First-principles data

When the (010) surface of Y3Pd2In3 (Cmcm) is calculated with r2SCAN, the work function is 3.2 eV.

We ran r2SCAN+rVV10 on the (112) Sc4AuGa3 surface (No. 123) and found that its work function is 3.9 eV.

When the (10-2) Fe3Ni3B2 surface (No. 4) is calculated with r2SCAN, the work function is 4.7 eV.

We ran r2SCAN+rVV10 on the (30-1) Zr5S2 surface (No. 15) and found that its work function is 3.6 eV.

We ran r2SCAN on the (101) Ti3Si surface (No. 86) and found that its work function is 3.9 eV.

We ran r2SCAN on the (121) ZrTi2S surface (No. 86) and found that its work function is 3.7 eV.

When the (001) LiCuIn4 surface (No. 140) is calculated with r2SCAN, the work function is 3.3 eV.